4H-SiC [P63mc], Rh on C's site, 4H polytype, quasi-cubic (k) C site, charge -1, Rh relaxed off the site / HSE (remark: from a small supercell, whose images affect the defect strongly) / distance from Rh to Si (the 3 nearest Si among the neighbors of Rh and of its starting site) 2.21 Å / stretching force constant between Rh and Si (the 3 nearest Si among the neighbors of Rh and of its starting site) 12.9 eV/Å² / distance from Rh to Si (the 4th nearest Si among the neighbors of Rh and of its starting site) 2.24 Å / stretching force constant between Rh and Si (the 4th nearest Si among the neighbors of Rh and of its starting site) 12.5 eV/Å²